BaYAgTeSe2 (Cmcm) was studied in r2SCAN+rVV10, where its enthalpy of formation equals -1.67 eV atom⁻¹.